Computed values

[ωB97M-V//PBE0-D3(BJ)] gaseous WF2 (remark: spin-orbit coupling is treated only roughly; a ground state's spin is unsure): ground-state multiplicity = 3
[transition-state theory on HSE06-D3(BJ)//r2SCAN+rVV10] amorphous WO3 slab with a surface OH density of 4.1 per nm², modeling the native oxide on tungsten, MoCl5 adsorbed, in-plane cell area 1.46 nm² (remark: not checked against measurements; one patch of a glass that a learned potential made): molecular desorption activation energy from the local Arrhenius slope at 250 °C = 1.36 eV, decadic logarithm of the molecular desorption rate constant in s⁻¹ at 150 °C = 1.9, decadic logarithm of the molecular desorption rate constant in s⁻¹ at 250 °C = 5.1, decadic logarithm of the molecular desorption rate constant in s⁻¹ at 350 °C = 7.1, decadic logarithm of the molecular desorption rate constant in s⁻¹ at 450 °C = 8.6
[DFT-r2SCAN] indium gallium zinc oxide (#10), magnesium-vacancy pair (MgZn–VO), ordered-cation cell, O site, neighbours 3 In + 1 Zn, d_avg = 2.12 Å, M = 1 μB (q = +1), M = 0 μB (q = 0), metastable at q = 0 (remark: one charge is never the lowest (negative U); the pair isn't bound at some charges): mass-weighted atomic displacement between the relaxed +1 and 0 charge states = 3.62 amu^½ Å, max. atomic displacement, +1/0 = 0.17 Å
[DFT-r2SCAN] amorphous In-Ga-Zn oxide (In:Ga:Zn = 10:1:1), O atom (bonded to 3 In and 1 Ga; 2.77 Å from the defect) at an O vacancy (charge 0; the missing O was bonded to 4 In; nearest metals In at 1.7 Å, In at 2.3 Å, In at 2.6 Å, In at 2.7 Å and Ga at 3.4 Å) (remark: such values missed their lab check; a learned potential made the glass; it may ionize in a larger cell): C_Q (e²qQ/h) of ¹⁷O = 2.31 MHz, quadrupolar asymmetry parameter ηQ = 0.55
[optB88-vdW//r2SCAN+rVV10] amorphous SiO2 with 4.1 OH per nm², reaction O-H* + Ru(EtCp)(dmpd) → O-Ru(EtCp)* + Hdmpd (Ru(EtCp)(dmpd) = (2,4-dimethylpentadienyl)(ethylcyclopentadienyl)ruthenium) at a full inhibitor layer of (dimethylamino)trimethylsilane (bound by SiMe3(NMe2) + H* → SiC3H9* + C2H7N; 2.8 per nm²), less one molecule per cell,, 1.45 nm² cell (remark: not checked against measurements; one patch of a glass that a learned potential made; the slab has a lower form): energy of the adsorbed products relative to the separated reactants = -0.28 eV, reaction energy to the fully separated products, referenced to the separated reactants = 1.09 eV
[PBE0-D3(BJ)/SMD//B3LYP-D4] Si-N cleavage reaction in the SiN_x wet etch by aqueous HCl (model cluster SiF3-N(SiH3)2), 3 additional explicit water molecules, 1 M preassociated etchant, associative pathway (remark: this method missed its lab check): ΔG(INT3, adduct) vs. separated reactants at 25 °C = 18.2 kJ/mol, Gibbs energy of the fourth transition state relative to the separated reactants (Si-Cl forms and H transfer, 25 °C) = 57.7 kJ/mol, G_rel of the 4th intermediate (adduct, 25 °C, separated reactants as reference) = 42.2 kJ/mol, ΔG of TS5 (Si–N cleavage) vs. separated reactants at 25 °C = 52.2 kJ/mol, relative free energy of the product complex (PC) at 25 °C, with the sum of the isolated reactants set to zero = 11.3 kJ/mol
[rev-vdW-DF2] the reaction CH2NH* → CHNH* + H* on Al/Sc-terminated Al3Sc(111) (remark: not checked against measurements): reaction energy for separately adsorbed reactants and products = 0.13 eV
[ωB97M(2) with measured sublimation enthalpies and rev-vdW-DF2's formation energy of the solid] reaction 8 AlH3(N(CH3)3)(g) + TaI5(g) → Al3Ta(s) + 5 AlH2I(g) + 8 N(CH3)3(g) + 7 H2(g) (remark: the same calculation in ωB97M-V missed its lab check): ΔH(298 K) of reaction = 2.50 eV